With vdW-DF3-opt2, we obtain for titanium(II) hydride [R3̄m, no. 166] a net magnetic moment of 0.00 μB per atom.

With HSEsol, we obtain for GaGe₃PS₆ [R3m, no. 160] a net magnetic moment of 0.00 μB per atom.

Calculations on perovskite dysprosium cobaltate with r2SCAN+U (remark: 4f moments left out) yield a net magnetic moment of 0.00 μB per atom.

Calculations on Ag₂BeSiTe₄ [I4̄2m, no. 121] with hybrid DFT (HSE06) yield a net magnetic moment of 0.00 μB per atom.

Calculations on ScSbTe₃ [R3m, no. 160] with r2SCAN+rVV10 yield a net magnetic moment of 0.00 μB per atom.

With r2SCAN+rVV10, we obtain for Pt3InAs [P-6m2] a net magnetic moment of 0.00 μB per atom.

With DFT (r2SCAN), we obtain for wolframite-type scandium orthoniobate a net magnetic moment of 0.00 μB per atom.

Calculations on AcAs [Fm3̄m, no. 225] with DFT (r2SCAN) yield a net magnetic moment of 0.00 μB per atom.